Simulation summary

revPBE run on rutile tungsten(IV) oxide(100) in P42/mnm, No. 136, 5.0 Å film finished: electron work function = 5.89 eV; vs measured: WO2 (P21/c): work function 4.95 eV
PBE run on anti-rutile dititanium nitride(001), 4.5 Å film finished: electron work function = 3.22 eV
LDA run on SrZrO2(11-20) in R3m, No. 160, 7.3 Å film finished: electron work function = 1.88 eV
r2SCAN+rVV10 run on AuCu4(10-11) in R-3m, No. 166, 4.6 Å film finished: electron work function = 4.69 eV